Calculated properties

V₂Si (I4/mcm) by r²SCAN+rVV10 → density of states within about 0.2 eV of the Fermi level 1.018 states/eV per atom
Cd₃MnS₃Se (P4/mmm) by TM (remark: not the ground state) → density of states within about 0.2 eV of the Fermi level 0.065 states/eV per atom, spin polarisation near the Fermi level 64.94 %, largest spin moment on one atom 4.434 μB